Formula & Case & Theory & Remark & Result \\
\hline
interstitial H near SiO$_2$ on the (0001) and (000-1) faces of 4H-SiC & 1.5 Å into the amorphous SiO2 from interface 2, the C face, (000-1), of 4H-SiC against SiO2, bonded to 2 O at charge +1, bonded to 1 O at charge -1 & TASK & one site in one model; includes a wider rearrangement of the stack; the H stays a proton, with its electrons on the stack's own atoms; not converged with the cell's size; its depth differs with its charge; the same calculation in HSE06 missed its lab check & transition level above valence band of 4H-SiC (+1/-1) 1.21 eV \\
O vacancy near where Al$_2$O$_3$ meets the (0001) face of 4H-SiC & 0.8 Å into the amorphous Al2O3 from interface 1, the Si face, (0001), of 4H-SiC against Al2O3, at a site bonded to 1 Al + 1 Si & r2SCAN & one site in one model; includes a wider rearrangement of the stack; a lower structure may be missing; the same calculation in HSE06 missed its lab check & transition level above valence band of 4H-SiC (+2/0) 0.67 eV \\